Simulation summary

Crystal & Space group & Functional & Result \\
\hline
CrPTe3 & C2/m & r2SCAN & magnetic moment 0.54 μB/atom \\
Co$_3$Ru$_2$Si$_5$ & C2/m, No. 12 & r2SCAN & formation energy -0.39 eV/atom \\
NbS2 & R-3m & HSE12s & density of states within about 0.2 eV of the Fermi level 0.545 states/eV per atom; mean Fermi velocity 4.946 10⁵ m/s \\
Ti$_3$Nb$_3$Au$_2$ & R32, No. 155 & PET-OMat-S (machine-learned potential) & bulk modulus 155 GPa \\